Simulation summary

formula  space group  method  remark  result
CsPdAu3C6N6  P312  DFT (PBEsol)  doubtful: the average over energy may be far from the value at the Fermi level itself, and can even change the other way  average DOS within approximately ±0.4 eV of the Fermi level 0.327 states/eV per atom
Al5Fe3  Cmmm, orthorhombic  BEEF-vdW  doubtful  average DOS within approximately ±0.4 eV of the Fermi level 0.567 states/eV per atom; spin polarisation in the vicinity of the Fermi level -20.44 %; highest spin magnetic moment among all atomic sites 0.892 Bohr magnetons